DFT results

We ran hybrid DFT (HSE06) on the Si_O defect (3-fold site) in ZnWO₄ (P2/c, no. 13) (1 out of 16) and found that its a is 4.630 Å, its cell parameter along the b axis is 5.883 Å, its c-axis length is 5.150 Å, its average of the 3 shortest interatomic distances from the doping site is 2.187 Å and its relative change in mean atomic volume is 5.712 %. When Fe₂PdAl₂B₂ (Cmmm, no. 65) is calculated with DFT (PBEsol), the a is 2.878 Å, the cell parameter along the b axis is 17.90 Å and the c-axis length is 2.812 Å. When Pb substituting for Ta in TaMnIr2 (P4/mmm) (1 in 8) is calculated with DFT (PBEsol), the a is 3.895 Å, the c-axis length is 3.774 Å, the average of the 12 shortest interatomic distances from the doping site is 2.789 Å and the relative change in mean atomic volume is 1.457 %. When In₂Al₃Sb₅ (I-4m2, no. 119) is calculated with DFT (r2SCAN), the a is 4.472 Å and the c-axis length is 31.62 Å. We ran DFT (r2SCAN) on S substituting for O (site 2 of 3) in BaSrRhO3 (C2/m) (1 in 18) and found that its a is 13.91 Å, its cell parameter along the b axis is 3.880 Å, its c-axis length is 7.676 Å, its avg. dopant–NN distance is 2.314 Å and its relative change in mean atomic volume is 3.144 %. We ran r²SCAN+D3(BJ) on 2H-NbTe2 (P63/mmc) and found that its a is 3.692 Å, its c-axis length is 13.49 Å, its mass per unit volume is 7.260 g/cm3, its mean NN distance is 2.795 Å and its average layer-to-layer distance is 6.745 Å. In experiments on NbTe2 (hexagonal), the density is 7.6 g/cm³ (298 K). When WIr3 (Pm-3m) is calculated with DFT (r2SCAN), the a is 3.877 Å. We ran hybrid DFT (HSE06) on KFeAgF₆ (C2, no. 5) and found that its a is 5.833 Å, its cell parameter along the b axis is 9.520 Å and its c-axis length is 5.569 Å. When Ca5Mg4Al (P4/mmm) is calculated with DFT (r2SCAN), the a is 3.901 Å, the c-axis length is 19.74 Å, the mass per unit volume is 1.795 g/cm3, the mean NN distance is 3.375 Å and the shortest interatomic distance is 3.268 Å. When Ga₂AlN₂As (Pm, no. 6) is calculated with DFT (r2SCAN), the a is 5.961 Å, the cell parameter along the b axis is 3.437 Å and the c-axis length is 8.431 Å. We ran DFT (r2SCAN) on Zr₄InN₃ (P6₃/mmc, no. 194) and found that its a is 3.260 Å and its c-axis length is 25.59 Å. When the Ag_Mn defect in Heusler MnFe₂Si (1 out of 8) is calculated with DFT (PBEsol), the a is 5.548 Å, the average of the 8 shortest interatomic distances from the doping site is 2.506 Å and the relative change in mean atomic volume is 1.526 %. We ran DFT (PBEsol) on the Mn_Mo defect in D019 MoCo₃ (1 out of 6) and found that its a is 5.013 Å, its c-axis length is 4.012 Å, its average of the 12 shortest interatomic distances from the doping site is 2.478 Å and its relative change in mean atomic volume is -1.295 %. When Mn₂Co₃Si (Cmmm, no. 65) is calculated with DFT (PBEsol), the a is 3.948 Å, the cell parameter along the b axis is 11.91 Å, the c-axis length is 5.566 Å, the mass per unit volume is 7.986 g/cm3, the mean NN distance is 2.391 Å and the shortest interatomic distance is 2.363 Å. When the Hf_Y defect in YRh₂PtB (P2/m, no. 10) (1 out of 6) is calculated with DFT (r2SCAN), the a is 4.191 Å, the cell parameter along the b axis is 4.204 Å, the c-axis length is 4.204 Å, the average of the 12 shortest interatomic distances from the doping site is 2.889 Å and the relative change in mean atomic volume is -0.635 %. When S substituting for C (next to 6 W) in Ti2W3C2N3 (P3m1) (1 in 8) is calculated with DFT (r2SCAN), the a is 2.922 Å, the c-axis length is 14.12 Å, the average of the 6 shortest interatomic distances from the doping site is 2.294 Å and the relative change in mean atomic volume is 2.003 %. When the Al_Ga defect (4-fold site) in ScIr₂Ga₇ (Fmmm, no. 69) (1 out of 21) is calculated with DFT (r2SCAN), the a is 5.864 Å, the cell parameter along the b axis is 5.872 Å, the c-axis length is 19.78 Å, the average of the 2 shortest interatomic distances from the doping site is 2.426 Å and the relative change in mean atomic volume is -0.070 %. When PdCuAsO (P4/nmm, no. 129) is calculated with DFT (r2SCAN), the a is 3.918 Å and the c-axis length is 8.602 Å. We ran DFT (r2SCAN) on Hf₂Zr₅NbN₈ (P2/m, no. 10) and found that its a is 6.441 Å, its cell parameter along the b axis is 4.548 Å and its c-axis length is 7.200 Å. We ran DFT (r2SCAN) on Ir substituting for Ni in Ni2In3 (P-3m1) (1 in 12) and found that its a is 4.397 Å, its c-axis length is 5.314 Å, its average of the 11 shortest interatomic distances from the doping site is 2.799 Å and its relative change in mean atomic volume is 1.135 %. When Zr substituting for Sc (8-fold site) in Sc5Ge3 (P63/mcm) (1 in 20) is calculated with DFT (r2SCAN), the a is 7.943 Å, the c-axis length is 5.894 Å, the average of the 8 shortest interatomic distances from the doping site is 2.883 Å and the relative change in mean atomic volume is 0.047 %. When FrScSe₂ (P6₃/mmc, no. 194) is calculated with DFT (r2SCAN), the a is 4.065 Å and the c-axis length is 16.82 Å. When rhombohedral LaAlO3 (R-3c) is calculated with DFT (PBEsol), the a is 5.353 Å and the c-axis length is 13.05 Å. Experiment gives it a = 3.78 Å (perovskite). When the Pd_Pt defect in Pt₂CuIn₄ (R-3m, no. 166) (1 out of 8) is calculated with DFT (r2SCAN), the a is 4.305 Å, the c-axis length is 27.18 Å, the average of the 8 shortest interatomic distances from the doping site is 2.740 Å and the relative change in mean atomic volume is -0.086 %. We ran DFT (r2SCAN) on the Te_In defect in cubic InN (1 out of 16) and found that its a is 5.027 Å, its average of the 4 shortest interatomic distances from the doping site is 2.213 Å and its relative change in mean atomic volume is 1.638 %. We ran hybrid DFT (HSE06) on the Ca_Rb defect in RbBaBr₃ (Pmmn, no. 59) (1 out of 6) and found that its a is 4.988 Å, its cell parameter along the b axis is 7.983 Å, its c-axis length is 10.10 Å, its average of the 2 shortest interatomic distances from the doping site is 2.877 Å and its relative change in mean atomic volume is -2.594 %. When the Pd_Cu defect in Ni₂CuZn₅ (I4/mmm, no. 139) (1 out of 4) is calculated with DFT (r2SCAN), the a is 5.299 Å, the c-axis length is 7.103 Å, the average of the 12 shortest interatomic distances from the doping site is 2.641 Å and the relative change in mean atomic volume is 0.965 %. When the Ru_Fe defect in Sc₂FeC₂ (C2/m, no. 12) (1 out of 6) is calculated with DFT (PBEsol), the a is 10.17 Å, the cell parameter along the b axis is 4.609 Å, the c-axis length is 6.216 Å, the average of the 3 shortest interatomic distances from the doping site is 1.957 Å and the relative change in mean atomic volume is 1.088 %. We ran DFT (r2SCAN) on the Mn_Cr defect (site 1 of 4) in KCr₃S₅ (C2/m, no. 12) (1 out of 12) (remark: not the ground state) and found that its a is 19.64 Å, its cell parameter along the b axis is 3.518 Å, its c-axis length is 12.29 Å, its average of the 6 shortest interatomic distances from the doping site is 2.454 Å and its relative change in mean atomic volume is 1.060 %. We ran DFT (r2SCAN) on RhPO5 (C2/c) and found that its a is 6.506 Å, its cell parameter along the b axis is 8.073 Å and its c-axis length is 6.958 Å. We ran DFT (r2SCAN) on the Zr_V defect in V₂Cr₃ (I4/mmm, no. 139) (1 out of 10) and found that its a is 2.902 Å, its c-axis length is 14.62 Å, its average of the 8 shortest interatomic distances from the doping site is 2.605 Å and its relative change in mean atomic volume is 2.809 %. When Mn₃Si (Pmmn, no. 59) is calculated with DFT (PBEsol) (remark: doubtful), the a is 4.081 Å, the cell parameter along the b axis is 5.031 Å, the c-axis length is 4.242 Å, the mass per unit volume is 7.354 g/cm3, the mean NN distance is 2.420 Å and the shortest interatomic distance is 2.412 Å. Measurements on Mn3Si (β) find a density of 6.6 g/cm³ (phase stable above 600°, X-ray).